Computed values

When ZrTiMoO6 (Pc) is calculated with r²SCAN+U, the bulk modulus is 224 GPa.
We ran DFT-r2SCAN on CaSrSi (Pnma) and found that its bulk modulus is 37 GPa.
When Ba3Ag3InTe6 (Cmc21) is calculated with r²SCAN+rVV10, the bulk modulus is 35 GPa.
We ran r²SCAN+U on SrFeP2O8 (P-1) and found that its bulk modulus is 50 GPa.
When AuNbTa (P21/m) is calculated with DFT-r2SCAN, the bulk modulus is 195 GPa.
When Mn3Mg2O8 (P63mc) is calculated with r²SCAN+U, the bulk modulus is 158 GPa.
When Eu4B4O11F2 (C2/c) is calculated with DFT-r2SCAN, the bulk modulus is 141 GPa.
When AlGaMg (Pnma) is calculated with DFT-r2SCAN, the bulk modulus is 67 GPa.